First-principles data

[r²SCAN] EuPtAlSn (Cmc2₁, no. 36): density = 9.22 g/cm³, energy above competing phases = 88 meV/atom, cohesive energy = 4.56 eV/atom, states at Fermi level = 0.50 per eV per atom
[PBE] KSbO2 (C2/c): density = 3.97 g/cm³, energy above competing phases = -30 meV/atom, cohesive energy = 3.96 eV/atom
[r²SCAN+rVV10] RhTeCl (C2/m): density = 6.33 g/cm³, energy above competing phases = -40 meV/atom, cohesive energy = 3.92 eV/atom
[HSE06] Sm₂MnTcO₆ (P2₁/c, no. 14): density = 7.41 g/cm³, energy above competing phases = -17 meV/atom
[r²SCAN+rVV10] La₃Cu₃Bi₄ (I4̄3d, no. 220): density = 9.52 g/cm³, energy above competing phases = 5 meV/atom, cohesive energy = 4.31 eV/atom
[r²SCAN] CsPtSb (P6̄m2, no. 187): density = 7.13 g/cm³, cohesive energy = 3.42 eV/atom, states at Fermi level = 0.92 per eV per atom
[PBE] chalcopyrite AGSe: density = 5.41 g/cm³, energy above competing phases = -43 meV/atom, cohesive energy = 3.05 eV/atom [experiment: density 5.7 g/cm³ (chalcopyrite, 298 K), cohesive energy 3.651 eV per atom (mass spectrometry)]
[r²SCAN] Co2Ni2Zn (I4/mmm): density = 9.03 g/cm³, energy above competing phases = 38 meV/atom, cohesive energy = 4.12 eV/atom, states at Fermi level = 0.57 per eV per atom
[r²SCAN] Th₂MnAl₄ (Cmcm, no. 63): density = 6.66 g/cm³, energy above competing phases = 28 meV/atom, cohesive energy = 4.63 eV/atom, states at Fermi level = 0.20 per eV per atom
[r²SCAN+rVV10] silver bismuth sulfide (AgBiS₂) (R3̄m, no. 166): density = 7.23 g/cm³, energy above competing phases = -3 meV/atom, cohesive energy = 3.30 eV/atom [experiment: AgBiS2 (matildite, P-3m1): density 7.07 g/cm³]
[r²SCAN+rVV10] KHf₃Te₆ (P3̄1m, no. 162): density = 6.20 g/cm³, energy above competing phases = -8 meV/atom, cohesive energy = 4.64 eV/atom, states at Fermi level = 0.35 per eV per atom
[r²SCAN] ordered inverse spinel lithium iron(II) chloride: density = 2.53 g/cm³, energy above competing phases = -6 meV/atom, cohesive energy = 3.52 eV/atom
[r²SCAN+rVV10] MnNiRuGa (F4̄3m, no. 216): density = 9.35 g/cm³, energy above competing phases = 26 meV/atom, cohesive energy = 4.87 eV/atom, states at Fermi level = 0.28 per eV per atom
[PBE] ScRh2Sn (Fm-3m): density = 9.14 g/cm³, energy above competing phases = -129 meV/atom, cohesive energy = 5.54 eV/atom, states at Fermi level = 1.19 per eV per atom
[r²SCAN+U] NiPdO₃ (R3̄, no. 148): density = 6.86 g/cm³
[r²SCAN] LuPaIr₂ (P2₁/c, no. 14): density = 16.07 g/cm³, energy above competing phases = -16 meV/atom, cohesive energy = 7.25 eV/atom, states at Fermi level = 0.77 per eV per atom
[PBE] LaSbTe (Pnma, no. 62): density = 6.75 g/cm³, energy above competing phases = 25 meV/atom, cohesive energy = 4.37 eV/atom
[PBE] TaCo3 (R-3m): density = 12.38 g/cm³, energy above competing phases = -71 meV/atom, cohesive energy = 6.04 eV/atom, states at Fermi level = 0.87 per eV per atom [experiment: TaCo3 (α, Cu3Au type, Pm-3m): density 12.25 g/cm³ (X-ray density, metastable phase, X-ray diffraction)]
[r²SCAN+rVV10] MgMnP₂S₆ (C2, no. 5): density = 2.68 g/cm³, energy above competing phases = 3 meV/atom, cohesive energy = 3.87 eV/atom
[PBE] LiHfPtIn (F-43m): density = 11.90 g/cm³, energy above competing phases = -17 meV/atom, cohesive energy = 4.69 eV/atom
[r²SCAN] sodium fluoroborate (NaBF₄) (P4̄3m, no. 215): density = 2.50 g/cm³, energy above competing phases = 51 meV/atom, cohesive energy = 4.92 eV/atom [experiment: NaBF4 (ferruccite, Cmcm): density 2.507 g/cm³ (calculated from X-ray cell)]
[r²SCAN] Lu2Fe3Si (P63/mmc): density = 9.70 g/cm³, energy above competing phases = 6 meV/atom, cohesive energy = 4.91 eV/atom, states at Fermi level = 0.16 per eV per atom
[r²SCAN] CsH₄ (P6₃/m, no. 176): density = 1.55 g/cm³, energy above competing phases = 28 meV/atom, cohesive energy = 2.08 eV/atom
[PBE] DyMg7 (Fm-3m), no spin: density = 2.78 g/cm³, states at Fermi level = 1.06 per eV per atom
[HSE06] potassium trifluoroargentate(II) (KAgF₃) (Pnma, no. 62): density = 4.07 g/cm³
[r²SCAN] Er₂AlGe₂ (Immm, no. 71): density = 8.16 g/cm³, energy above competing phases = 9 meV/atom, states at Fermi level = 0.48 per eV per atom
[PBE] YAuGe (P6₃mc, no. 186): density = 9.35 g/cm³, energy above competing phases = -82 meV/atom, cohesive energy = 4.51 eV/atom, states at Fermi level = 0.15 per eV per atom
[r²SCAN+U+rVV10] Mn₂ZrSi₄O₁₂ (P4/nbm, no. 125): density = 4.01 g/cm³, energy above competing phases = 4 meV/atom
[r²SCAN] La₃GdO₆ (P3̄m1, no. 164): density = 7.00 g/cm³, energy above competing phases = 19 meV/atom, cohesive energy = 6.96 eV/atom
[r²SCAN+rVV10] Cs3Ru2I9 (R3m): density = 5.29 g/cm³, energy above competing phases = 13 meV/atom, cohesive energy = 2.90 eV/atom
[r²SCAN] Mo₃S₃Br (R3̄, no. 148): density = 5.53 g/cm³, energy above competing phases = 11 meV/atom, cohesive energy = 4.68 eV/atom, states at Fermi level = 0.63 per eV per atom
[r²SCAN+rVV10] LiCaCo(OH)₆ (P1, no. 1): density = 2.94 g/cm³, energy above competing phases = 42 meV/atom, cohesive energy = 4.21 eV/atom